DFT results

formula; symmetry; case; method; remark; surface formation energy [J/m²]
Sc₂Ga₄O₉(10-10) surface; No. 165; -; r²SCAN; -; 1.32
Sc2Re3Os; P63/mmc; (20-23) surface; r²SCAN; -; 2.81
TaTc₂₄Ge₄(310) surface; No. 217; -; r²SCAN; -; 2.46
Ba₃Cu₂ScInO₅Te₂(010) surface; No. 65; -; r²SCAN; -; 0.67
LuFe₂P₂(116) surface; No. 139; spin-paired calculation; r²SCAN; -; 1.82
Li₃Ca₂PN₄(10-1) surface; No. 11; -; r²SCAN; -; 1.01
Ti₆AlSnO(111) surface; No. 31; -; r²SCAN; -; 1.94
CuZn₂GaS₄(102) surface; No. 121; -; r²SCAN; -; 0.59
KNaSnS₃(011) surface; No. 62; -; r²SCAN; -; 0.33
Co₃Si₇(111) surface; No. 229; spin-paired calculation; r²SCAN; may be polar; 1.59
PbCdBr₄(111) surface; No. 13; -; r2SCAN+rVV10; -; 0.25
CdGa₂SnN₄(102) surface; No. 82; -; r²SCAN; -; 1.69